Simulation summary

| Compound | Space group | System | Theory | Remark | Result |
|---|---|---|---|---|---|
| reaction Ti(N(CH3)2)3(Cp)* + H* → Ti(N(CH3)2)3* + CpH* on N/Ti-terminated TiN(100) | - | - | RPBE//rev-vdW-DF2 | the path may rise further; a lower path, on which other bonds change too, may exist; only an estimate, as no saddle converged | activation energy relative to the separately adsorbed reactants 0.75 eV |
| gas-phase reaction HfCpCl3 + Si(OSiH3)3 → HfCpCl2 + SiCl(OSiH3)3 | - | second reactant: a molecular model of an E′ centre, which is a threefold Si with an unpaired electron; surface modeled: silica | ωB97X-D3(BJ) | - | S(products) − S(reactants) at 298 K and 1 bar -11.7 J/(mol K) |
| MgSe2Zn | P-4m2 | Sn on the Se site (SnSe), alloy with ordered site occupancies | r2SCAN+rVV10 | this charge state isn't settled | dNN(Sn–Se) at q = +4 2.79 Å; displacement of Sn from the lattice site in charge state +4 1.80 Å; dNN(Sn–Se) at q = +3 2.78 Å; displacement of Sn from the lattice site in charge state +3 1.40 Å; dNN(Sn–Zn) at q = +1 2.57 Å; displacement of Sn from the lattice site in charge state +1 0.54 Å |
| cubic Y2O3 | Ia-3 | Ca on Y's site next to F on O's site, in its lowest form at each charge | DD-r2SCAN | not checked against measurements | relaxation volume ΔV_rel of the +1 charge state, Fermi energy at the valence band edge 4.0 Å³; relaxation volume for q = +1, EF at the CBM 8.6 Å³ |
| gallium zinc oxide (amorphous, 5 Ga per 1 Zn) | - | Ga atom (bonded to 6 O; 3.94 Å from the defect) at an O vacancy (charge +2; the missing O was bonded to 3 Ga; nearest metals Ga at 1.9 Å, Ga at 2.6 Å, Ga at 2.8 Å, Ga at 3.0 Å and Ga at 3.0 Å) | LAK on r2SCAN geometries | such values missed their lab check; a learned potential made the glass; includes a lasting rearrangement of the glass | nuclear quadrupole coupling constant C_Q of ⁷¹Ga 15.1 MHz |
| Ge(111) with every top Ge atom bearing a single H | - | etch step (*Ge)3GeCl + HF(g) → (*Ge)2GeClF + *GeH (HF breaking the Ge-Ge back bond), 1.25 nm² surface cell | rev-vdW-DF2//r2SCAN+rVV10 | not checked against measurements | adsorption energy before reaction (negative if bound) -0.28 eV; reaction energy relative to the separated reactants 0.59 eV |
| amorphous AlOF | - | ligand transfer F* + SiCl(CH3)3 → Cl* + SiF(CH3)3, which hands Cl to a top Al atom (originally bonded to 4 F and 2 O), 1.39 nm² surface cell | HSE06-D3(BJ)//r2SCAN+rVV10 | not checked against measurements; one site of one small amorphous model; the starting site has a lower form | energy of the most strongly bound state found relative to the separated reactants -1.55 eV; reaction energy from the deepest bound state found to the separated products 1.44 eV |
| clean GaAs(111)A-2×2 | - | neutral Bi atom on As's site, 1.66 nm² cell | ωB97M-V//r2SCAN+rVV10 | r2SCAN+rVV10 missed its lab check | E_seg (layer 6 → layer 2, fourfold site), negative if favorable -0.36 eV; E_seg(L6→L2, threefold), negative for favourable segregation -0.57 eV; E(layer 4) − E(layer 6) -0.10 eV |
| a free-standing (100) film of 6 cation layers cut from polar orthorhombic (Pca21) ZrO2 | - | polar axis c, 1×2 cell, bare, doped with 1 La for Zr and 1 F for O per 51 Å² cell, dopants in the outermost cation layer | r2SCAN+rVV10 | not checked against measurements; the doped film is only metastable; the k-mesh can miss a band edge | ionisation energy at the face closer to the dopants 6.80 eV; E_vac − E_VBM at the far surface 7.58 eV; electron affinity (EA) at the face closest to the dopants 2.78 eV; E_vac − E_CBM at the far surface 3.56 eV; theoretical E_gap (counting any surface states) 4.02 eV |
| OH-terminated α-cristobalite SiO2(101) bearing 4.9 single Si–OH groups per square nanometer | - | Sb atom (in C8H23OSb2Si2; bonded to O and Sb, and to O of the surface) of the adsorbed product of the step O-Sb(OEt)2* + Sb(SiMe3)3 → O-Sb(OEt)(Sb(SiMe3)2)* + SiMe3(OEt) (earlier: Sb(OEt)3 binds at O-H and loses OEt as EtOH), adsorbed at a surface density of 0.61 × 10¹⁴ per cm² | r2SCAN on r2SCAN+rVV10 geometries | the product may have lower forms; less sure, as electrons probably drifted into a level that the hole pulls down | Bader charge on core-ionised Sb, counting the hole's positive charge 1.49 e; extra electrons in the adsorbate's Bader volumes with the core hole relative to the ground state (overestimate of charge transfer) 0.19 |
| amorphous In-Ga-Zn oxide (In:Ga:Zn = 1:1:4) | - | O atom (bonded to 1 Ga and 2 Zn; to 1 Ga and 3 Zn without the defect; 1.75 Å from the defect) at interstitial H (charge +1; as a hydroxyl; nearest metals Zn at 2.3 Å, Ga at 2.4 Å, Zn at 2.5 Å, Ga at 2.6 Å and Zn at 3.1 Å) | r²SCAN | not checked against measurements; a learned potential made the glass; includes a lasting rearrangement of the glass; without the cell's charged background, about 0.2 eV higher per unit of positive charge; with the core hole its sign may differ | O 1s binding energy shift in the initial-state approximation, relative to the O mean in the pristine film 0.14 eV; initial-state O 1s core-level shift (CLS) from the same atom's binding energy in the pristine structure 0.17 eV |
| Si (elemental silicon) | - | Zn-Co pair (Zn_Si–Co_i), charge -1, spin 1, about C3v symmetry, nucleus: Si with 4 Si at 2.35 to 2.36 Å, 4.53 Å from the atom with the most spin, mean of 3 alike | PBEsol on HSE06 geometries | the isotropic part lacks core polarization | ²⁹Si Fermi contact term -3.83 MHz; anisotropic ²⁹Si hyperfine constant b (A∥ = a + 2b) -0.46 MHz |
| V_O near the m-ZrO2(001)/a-SiO2 interface | - | d = 5.9 Å from interface 2 into the monoclinic ZrO2 layer, site with 3 Zr nearest neighbours | HSE06 | one site in one model; this method missed its lab check | ε_vert(+1→0) − E_VBM(monoclinic ZrO2) 5.07 eV; relaxation energy after the vertical transition from charge +1 to 0 0.90 eV; ε_vert(0→+1) − E_VBM(monoclinic ZrO2) 3.14 eV; relaxation energy after the vertical transition from charge 0 to +1 1.02 eV; ΔQ (+1/0) 2.7 amu^½ Å |
| aqueous Si-N bond scission in Si(NHSiH3)(NH2)2-NH2 (a cluster representing silicon nitride) by H3PO4 in the presence of H3O⁺ | - | +3 explicit H2O, [etchant] = 1 mol/L, preassociated, alternative path 2 (not the lowest), associative | ωB97M-V/SMD//B3LYP-D4 | this method missed its lab check; ωB97M-V's Si-N barriers are far below those from measured etch rates | free energy of activation ΔG_act (25 °C, max. rise from reactants or any prior minimum) 43.1 kJ mol⁻¹ |
| TS of the protolysis WF3I3(g) + HI(g) → WF2I4(g) + HF(g) | - | singlet PES | ωB97X-D3(BJ) | - | forming H–F bond length 1.28 Å; Mayer bond order (MBO) of the H–F bond being formed 0.28 |
| adsorbed NH2 on amorphous Ta2O5 at an OH coverage of 4.7 groups per nm² | - | molecular adsorption, coverage 0.79 nm⁻² | r2SCAN+rVV10 | one small patch, and a learned potential made the glass; the surface is metastable, as it has a lower form; at best metastable, as a reacted form is lower in r2SCAN+rVV10 | minimum N-Ta distance between adsorbate N and surface Ta 2.28 Å; shortest H-bond distance r(H···O), adsorbate N-H donor 2.17 Å; largest change in d(N–H) from the free to the adsorbed molecule -0.006 Å |
| methylated silica glass (SiCOH) with equal numbers of methyl groups and Si atoms (simulation cell Si22C22O33H66) | - | reaction Si-CH3 + H2S → Si-SH + CH4 of one molecule with one Si-CH3 bond, d(Si–C) = 1.84 Å for a single typical bond, Si–O = 1.63, 1.63, 1.63 Å and Si–C = 1.84 Å at the attacked Si, leaving C bound to 3 H and 1 Si at 111°, 111°, 111° to the bond | r2SCAN+rVV10 | this method missed its lab check on reaction energies; the glass is a bond-switching model | G(products) − G(reactants) at 25 °C with the by-product in the gas phase and each gas at 1 bar -0.54 eV; G(products) − G(reactants) at 400 °C with the by-product in the gas phase and each gas at 1 bar -0.46 eV; G(products) − G(reactants) at 900 °C with the by-product in the gas phase and each gas at 1 bar -0.34 eV |
| an antiparallel bilayer of CdI2-type PbCl2 sliding from AbC AcB to AbC BaC stacking | - | sites lettered from the bottom, anions in capitals | rev-vdW-DF2 | the same calculation in r2SCAN+rVV10 missed its lab check | shear domain wall thickness in the FK model 1.96 nm |
| Sr-Hf co-doped h-BN-like GaN (8.33% Sr, 8.33% Hf of cation sites), constrained to be planar | - | 0 GPa, Ga40Sr4Hf4N48 quasirandom supercell, single configuration | r2SCAN+rVV10 | - | cell volume normalised by the number of cation sites 23.95 Å³; ratio of lattice constants c/a 1.387 |
| free-standing (112) slab of tetragonal (P42/nmc) HfO2 with 10 cation layers | - | clean slab, indexed to a 3.6 × 3.6 × 5.2 Å bulk cell | one-shot HSE06 on r2SCAN+rVV10 orbitals and geometries | not checked against measurements; it may have no barrier to the lower form; only metastable; the k-mesh can miss a band edge | χ (bulk CBM, two-surface average) 1.69 eV |
| indium zinc oxide (amorphous, 1 In per 2 Zn) | - | O atom (bonded to 1 In and 3 Zn; 3.24 Å from the defect) at interstitial H (charge -1; as a hydroxyl; nearest metals Zn at 2.4 Å, Zn at 2.5 Å, In at 2.9 Å, Zn at 3.0 Å and In at 3.1 Å) | HSE06 on r2SCAN geometries | such values missed their lab check; a learned potential made the glass; it may ionize in a larger cell; metals trap two of the electrons, and in HSE06 such forms are almost never as stable as charge +1; includes a lasting rearrangement of the glass | ¹⁷O quadrupole coupling C_Q (eQV_zz/h) 0.61 MHz |
| O vacancy near the amorphous ZrO2/amorphous Al2O3 interface | - | 1.9 Å into the amorphous Al2O3 from interface 1, total charge +2, reaction: H in the O vacancy + H on a nearby anion → the vacancy + H2 | HISS + transition-state theory with a kT/h prefactor | one path at one site in one model; an end point may not be fully relaxed; the reactants have a lower arrangement; not checked against measurements | log10(k_forward [s⁻¹]), ZPE included, at 125 °C 10.0; log10(k_forward [s⁻¹]), ZPE included, at 400 °C 11.4 |
| one F atom replacing one O atom in amorphous In-Zn oxide (In:Zn atomic ratio 2:1) | - | - | r²SCAN | a learned potential made the glass; not checked against measurements; the sites that gave a value needn't be typical; some of the neutral vacancies are shallow in r2SCAN, and may ionise in a larger cell | standard deviation over sites of the Fermi level, counted upwards from the conduction band minimum, at which the ion takes two electrons and parts into a neutral O vacancy and a distant ion (charge +1) 0.25 eV |
| •N=Si2 center near the Si3N4 interface with polar GaN surfaces | - | 2.4 Å into the amorphous Si3N4 from interface 2, the N face, (000-1), of GaN against Si3N4, total charge 0, reaction: N• + H2 → N-H + H | r²SCAN | one path at one site in one model; not checked against measurements | reaction energy at infinite separation of reactants and products 0.57 eV |
| AlN(0001), with three F for every four top Al atoms | - | etch step *AlF + HF(g) → *AlF-F + H (on 1 N) (HF splitting its H-F bond), at a site with one Al that starts bonded to F at 1.67, N at 1.91, N at 1.93 and N at 1.93 Å, 1.00 nm² cell | HSE06-D3(BJ)//r2SCAN+rVV10 | one edge is a state of the slab's back; the polar slab has an unscreened field; the saddle covers only a later part of the step | theoretical thin-slab band gap including surface states at the transition state 3.90 eV |
| Si nitride Si-N bond cleavage by OH⁻ (SiF3-N(SiH3)2 cluster, aqueous phase) | - | no further explicit solvent waters, etchant at 1 M, associative pathway | LC-ωPBE-D3(BJ)/SMD//B3LYP-D4 | this method missed its lab check; with so few waters the barrier may be far off; ωB97M-V's Si-N barriers are far below those from measured etch rates | free energy of activation ΔG_act (25 °C, max. rise from reactants or any prior minimum) 106.7 kJ mol⁻¹; log10 of the pseudo-first-order Eyring rate constant per bond in s⁻¹ at 25 °C and 1 mol/L etchant -5.9 |
| O-covered Ir(111) (0.25 ML, fcc sites, 2×2) | - | Nb atom (bonded to 5 Cl, and to O of the surface) of intact adsorbed NbCl5, adsorbed at a surface density of 0.98 × 10¹⁴ per cm² | r2SCAN+rVV10 | partly dissociated, with a bond stretched by over 18%; at best metastable, as a reacted form is lower; a bond of the surface opens | distance from Nb to its nearest bonded Cl neighbour 2.27 Å; longest Nb–Cl bond length 2.70 Å; interatomic distance of the Nb-O bond (adsorbate to substrate) 1.80 Å; perpendicular height above the outermost heavy atom of the adsorbate-free substrate 2.4 Å |
| hexagonal lanthanum sesquioxide | P-3m1 | Al-N pair (AlLa–NO), charge +2, spin 1/2, on the O site with 4 La at a mean 2.39 Å, about C1 symmetry, nucleus: La with 6 O at 2.31 to 2.70 Å and 1 N at 2.65 Å, 2.65 Å from the atom with the most spin | DD-PBE0 on HSE06 geometries | the isotropic part lacks core polarization | ¹³⁹La isotropic hyperfine coupling constant -5.77 MHz; lanthanum-139 axial hyperfine parameter b (with A∥ = a + 2b) 3.63 MHz |
| abstraction SiH2I2(g) + F(g) → SiHI2(g) + HF(g) | - | - | ωB97X-D3(BJ) | - | new F–H bond length in the second product 0.93 Å; Mayer bond order of the new F-H bond in the second product 0.97; q(F) (Hirshfeld, second product) -0.22 e |
| Ge4SeS3 | P-1 | Y on Ge's site, an ordered alloy, on the 2i site with 3 S neighbours at a mean 2.44 Å, in the growth that favours it most, with chemical potentials relative to the elements of -5.18 eV for Y and 0 eV for Ge | r2SCAN+rVV10 with HSE06 band edges | not converged with the cell's size; not checked against measurements | charge-state +1 formation energy (EF at the VB maximum) 0.40 eV; E_form (EF at midgap) 1.21 eV |
| V_O–H pair near the SiO2/GaN heterointerface on the polar faces | - | GaN(0001)/a-SiO2, Ga face, interface 1, distance 2.5 Å into a-SiO2 | r²SCAN | one site in one model; not checked against measurements | binding energy of H relative to a free H atom (positive if bound), charge state 0 before and after binding 1.89 eV |
| gallium zinc oxide (amorphous, 2 Ga per 1 Zn) | - | Ga atom (neighbours O at 1.89, 1.91, 1.94 and 2.01 Å; H at 1.64 Å; nearest metal Zn at 2.91 Å; 1.64 Å from the defect) at an O vacancy holding one H (charge -1; as H on metal; the missing O was bonded to 3 Ga; nearest metals Ga at 1.5 Å, Ga at 2.0 Å, Zn at 2.7 Å, Ga at 2.8 Å and Zn at 3.4 Å) | HSE06 ΔSCF on r2SCAN geometries | not checked against measurements; a learned potential made the glass; metals trap two of the electrons; without the cell's charged background, about 0.2 eV higher per unit of positive charge | Ga 2p core-level binding energy shift relative to the Ga average in the defect-free film -0.34 eV |